Computed values

CdZnSeTe (space group R3m), -1.2% biaxial strain in the (10-10) plane by rSCAN => calculated E_g^dir 1.078 eV